DFT results

- iron nickel phosphide FeNiP (P4/nmm, no. 129): PBEsol elastic constant C44 -16.00 GPa, largest spin moment on one atom 0.920 μB
- Na2InSbI6 (R3): PET-OMAD-S (machine-learned potential) elastic constant C44 6.33 GPa, Poisson's ratio (Hill average) 0.370, longitudinal speed of sound in a polycrystal 2.099 km/s, transverse speed of sound in a polycrystal 0.954 km/s, elastic Debye temperature 93.75 K
- Mg2PtAl (P63/mmc): SevenNet-0 (machine-learned potential) elastic constant C44 34.40 GPa, Poisson's ratio (Hill average) 0.342, longitudinal speed of sound in a polycrystal 4.754 km/s, transverse speed of sound in a polycrystal 2.332 km/s, elastic Debye temperature 298.1 K
- LaYAg2 intermetallic (P4/mmm, no. 123): PET-OMat-S (machine-learned potential) elastic constant C44 21.95 GPa, Poisson's ratio (Hill average) 0.338, longitudinal speed of sound in a polycrystal 3.442 km/s, transverse speed of sound in a polycrystal 1.701 km/s, elastic Debye temperature 191.6 K
- MgScPdNi intermetallic (F-43m, no. 216): PBEsol elastic constant C44 54.01 GPa, Drude plasma energy (mean over directions) 6.342 eV, resistivity times mean free path, ρλ (mean over directions) 7.609 10⁻¹⁶ Ω m², Poisson's ratio (Hill average) 0.359, longitudinal speed of sound in a polycrystal 5.013 km/s, transverse speed of sound in a polycrystal 2.353 km/s
- Ba2SrNP (P4/mmm, no. 123): PBEsol elastic constant C44 29.53 GPa, Poisson's ratio (Hill average) 0.231, longitudinal speed of sound in a polycrystal 4.252 km/s, transverse speed of sound in a polycrystal 2.516 km/s, elastic Debye temperature 271.9 K
- hafnium zirconium niobium nitride HfZr3Nb4N4 (I4mm, no. 107): MACE-MPA-0 (machine-learned potential) elastic constant C44 68.37 GPa, Poisson's ratio (Hill average) 0.320, longitudinal speed of sound in a polycrystal 6.420 km/s, transverse speed of sound in a polycrystal 3.301 km/s, elastic Debye temperature 453.8 K
- AgIn5 intermetallic (P4/mmm, no. 123): PET-OMAD-S (machine-learned potential) elastic constant C44 5.30 GPa, Poisson's ratio (Hill average) 0.435, longitudinal speed of sound in a polycrystal 2.604 km/s, transverse speed of sound in a polycrystal 0.882 km/s, elastic Debye temperature 104.1 K
- MgZrIrAl intermetallic (F-43m, no. 216): PBEsol elastic constant C44 101.9 GPa, Poisson's ratio (Hill average) 0.312, longitudinal speed of sound in a polycrystal 5.264 km/s, transverse speed of sound in a polycrystal 2.752 km/s, elastic Debye temperature 361.3 K
- MgSc3Pt2 (P4/mmm): PET-MAD-S 1.6 (machine-learned potential) elastic constant C44 50.97 GPa, Poisson's ratio (Hill average) 0.313, longitudinal speed of sound in a polycrystal 4.061 km/s, transverse speed of sound in a polycrystal 2.117 km/s, elastic Debye temperature 263.1 K
- RhF3 (R-3c): r2SCAN elastic constant C44 65.70 GPa, Poisson's ratio (Hill average) 0.263, longitudinal speed of sound in a polycrystal 4.621 km/s, transverse speed of sound in a polycrystal 2.622 km/s, elastic Debye temperature 382.2 K
- chromium silver selenide CrAg3Se4 (P-43m, no. 215): HSE06 (remark: doubtful: the cell isn't fully relaxed) elastic constant C44 0.83 GPa, largest spin moment on one atom 2.522 μB, Poisson's ratio (Hill average) 0.422, longitudinal speed of sound in a polycrystal 2.187 km/s, transverse speed of sound in a polycrystal 0.805 km/s, elastic Debye temperature 86.21 K